Calculated properties

When a lone Ru adatom on an Co-doped Ru(0001) surface (1/4 of top-layer sites substituted) is calculated with DFT-PBEsol (remark: the same calculation in r2SCAN+rVV10 missed its lab check on metal adatoms; the added element's arrangement is assumed), the adsorption energy relative to the free atom (negative = bound) is -6.352 eV.

When an O atom (bonded to 1 In and 2 Ga; 3.03 Å from the defect) at an O vacancy (charge 0; the missing O was bonded to 1 In, 2 Ga and 1 Zn; nearest metals Ga at 1.6 Å, In at 1.6 Å, Zn at 1.9 Å, Ga at 3.2 Å and Ga at 3.2 Å) in amorphous InGaZnO_x (In/Ga/Zn molar ratio 1/2/1) is calculated with LAK on r2SCAN geometries (remark: such values missed their lab check; a learned potential made the glass; includes a lasting rearrangement of the glass), the ¹⁷O quadrupole coupling constant (C_Q) is 4.96 MHz.